Calculated properties

[DFT-LDA] ZnSnS2 [R3m], sheet, 3 layers (remark: doubtful): conduction band minimum below the vacuum level = 4.56 eV
[DFT (PBE)] CrCoS2Br2, sheet: conduction band minimum below the vacuum level = 5.62 eV
[r2SCAN meta-GGA] SiSn [P6_3mc, No. 186], (11-20) facet, 8.5 Å film, hydrogen-capped: conduction band minimum below the vacuum level = 3.15 eV
[DFT (PBE)] Al3GaSe2S2, sheet (remark: doubtful): conduction band minimum below the vacuum level = 3.77 eV